Simulation summary

DFT (r2SCAN) gives Mg10Ga4H in I222 (no spin) a volumetric mass density of 3.05 g/cc, a crystal binding energy relative to isolated atoms of 2.15 eV/atom and a total density of states (TDOS) at E_F of 0.257 per eV per atom. DFT (r2SCAN) predicts that TaPd2Cu in Pmmn, orthorhombic has a volumetric mass density of 13.06 g/cc, a decomposition energy ΔE_d (compound minus competing phases) of 21 meV/atom, a crystal binding energy relative to isolated atoms of 5.31 eV/atom and a total density of states (TDOS) at E_F of 0.48 per eV per atom. DFT (r2SCAN) predicts that Sc5Ge3N in P63/mcm, hexagonal has a volumetric mass density of 4.79 g/cc, a decomposition energy ΔE_d (compound minus competing phases) of 1 meV/atom, a crystal binding energy relative to isolated atoms of 5.26 eV/atom and a total density of states (TDOS) at E_F of 0.19 per eV per atom. r²SCAN+rVV10 gives Ag8Cu8Zn7HfSn8Se32 in P1 a volumetric mass density of 5.80 g/cc, a decomposition energy ΔE_d (compound minus competing phases) of 63 meV/atom and a crystal binding energy relative to isolated atoms of 3.41 eV/atom. DFT (r2SCAN) predicts that ζ-V4C3 has a volumetric mass density of 5.85 g/cc, a crystal binding energy relative to isolated atoms of 6.51 eV/atom and a total density of states (TDOS) at E_F of 0.422 per eV per atom. DFT (r2SCAN) predicts that SrGaP in Pnma has a volumetric mass density of 4.29 g/cc, a decomposition energy ΔE_d (compound minus competing phases) of 13 meV/atom, a crystal binding energy relative to isolated atoms of 3.62 eV/atom and a total density of states (TDOS) at E_F of 0.03 per eV per atom. DFT (r2SCAN) gives Ba2NbN3 in C2/c a volumetric mass density of 5.62 g/cc, a decomposition energy ΔE_d (compound minus competing phases) of -116 meV/atom and a crystal binding energy relative to isolated atoms of 5.39 eV/atom. DFT (r2SCAN) gives TbHfN2 in R-3m, rhombohedral a volumetric mass density of 11.69 g/cc, a decomposition energy ΔE_d (compound minus competing phases) of -25 meV/atom and a total density of states (TDOS) at E_F of 0.21 per eV per atom.